Q: What does LDA give for WCrSi4 (tungsten chromium silicide) [No. 65] (+1.6% (001) biaxial strain)?
A: The electronic density of states near the Fermi level (within about 0.2 eV) is 0.122 states/eV per atom and the average in-plane stress (tensile positive) is 8.353 GPa.

Task: estimate the GGA-PBE result for CaCdO2 (calcium cadmium oxide) [No. 123].
Answer: electronic density of states near the Fermi level (within about 0.2 eV) 0.086 states/eV per atom

Q: What does r²SCAN give for L12 FePd3 (+2.4% (001) biaxial strain)?
A: The electronic density of states near the Fermi level (within about 0.2 eV) is 0.641 states/eV per atom, the average vF is 3.853 10⁵ m/s, the spin polarization near EF is -47.22 % and the largest local spin magnetic moment μ_spin is 3.498 μB.
In the lab, unstrained FePd3 (Cu3Au type, Pm-3m) shows an ordered moment of 3.1 μB (for Fe, atomically ordered, neutron diffraction).

Q: What does GGA-PBE give for rutile-type WO2 (+0.8% (001) biaxial strain)?
A: The electronic density of states near the Fermi level (within about 0.2 eV) is 0.300 states/eV per atom, the strain-induced change in total energy is 2.978 meV atom⁻¹ and the average in-plane stress (tensile positive) is 5.193 GPa.

Task: estimate the GGA-PBE result for Cs2PbHgBr6 (cesium lead mercury bromide) [No. 123] (at p = 6 GPa).
Answer: electronic density of states near the Fermi level (within about 0.2 eV) 0.056 states/eV per atom

Q: What does GGA-PBEsol give for a free-standing 2D crystal of TiGePTe2 (isotropic in-plane strain of -1%)?
A: The electronic density of states near the Fermi level (within about 0.2 eV) is 0.482 states/eV per atom, the strain-induced change in total energy is 1.876 meV atom⁻¹ and the average in-plane stress (tensile positive) is -1.108 N/m.

Q: What does LDA give for ZrW2TiSi4 (zirconium tungsten titanium silicide) [No. 25] (+1% biaxial strain in (100), no Poisson relaxation)?
A: The electronic density of states near the Fermi level (within about 0.2 eV) is 0.428 states/eV per atom, the strain-induced change in total energy is 4.087 meV atom⁻¹ and the average in-plane stress (tensile positive) is 4.356 GPa.

Q: What does LAK give for the Pd-Mg compound PdMg3 [No. 221]?
A: The electronic density of states near the Fermi level (within about 0.2 eV) is 0.303 states/eV per atom, the average vF is 10.48 10⁵ m/s, the Hill shear modulus is 28.19 GPa, the isotropic Young's modulus in the Voigt–Reuss–Hill (VRH) scheme is 73.52 GPa, the C11 is 74.38 GPa and the C12 is 56.47 GPa.

Q: What does r²SCAN give for Zr4WSi5 [R-3m] (at 6 GPa)?
A: The electronic density of states near the Fermi level (within about 0.2 eV) is 0.286 states/eV per atom.

Task: estimate the LDA result for Ni4Si3Ge [No. 6] (-1.2% (010) biaxial strain).
Answer: electronic density of states near the Fermi level (within about 0.2 eV) 0.252 states/eV per atom

Task: estimate the r²SCAN result for beta-tin Si [I41/amd].
Answer: electronic density of states near the Fermi level (within about 0.2 eV) 0.330 states/eV per atom and average vF 13.32 10⁵ m/s

Task: estimate the GGA-PBEsol result for the Au-Cu-Sn compound Au5CuSn2 [No. 25].
Answer: electronic density of states near the Fermi level (within about 0.2 eV) 0.290 states/eV per atom

Task: estimate the GGA-PBEsol result for W2TaSi6 (tungsten tantalum silicide) [No. 69].
Answer: electronic density of states near the Fermi level (within about 0.2 eV) 0.268 states/eV per atom

Task: estimate the AM05 result for TiNbO4 (titanium niobium oxide) [No. 65] (at p = 4 GPa).
Answer: electronic density of states near the Fermi level (within about 0.2 eV) 0.545 states/eV per atom

Q: What does rev-vdW-DF2 give for the Nb-V-Re compound Nb2VRe [No. 10]?
A: The electronic density of states near the Fermi level (within about 0.2 eV) is 0.744 states/eV per atom and the average vF is 5.139 10⁵ m/s.

Q: What does r²SCAN give for Hg2SSe [No. 38] (at p = 1 GPa)?
A: The electronic density of states near the Fermi level (within about 0.2 eV) is 0.328 states/eV per atom and the average vF is 5.701 10⁵ m/s.